Calculated properties

formula  symmetry  functional  remark  ΔHf [eV/atom]  lab value
AlAsIn2P2  No. 156  DFT (PBEsol)  -  -0.28  -
BeHg3Se6Zn2  No. 8  PET-MAD-S 1.6+D3(BJ) (machine-learned potential)  -  -0.50  -
alpha-gallium(III) nitride  -  SevenNet-l3i5+D3(BJ) (machine-learned potential)  -  -0.61  formation enthalpy -37.7 kcal/mol (N2 equilibrium pressure)
Li2H  P-3m1  PBE+D3  -  -0.27  -
TiTaC  R3m  MACE-MPA-0 (machine-learned potential)  -  -0.62  -
HgPbAsBi  R3m  DFT-LDA  doubtful: it includes the strain energy of another functional's geometry  0.25  -
Ga2InLu2N7Sc2  No. 44  LAK  doubtful: it includes the strain energy of another functional's geometry  -1.13  -
As5Ga2In4N  No. 5  PBE+D3(BJ)  -  -0.11  -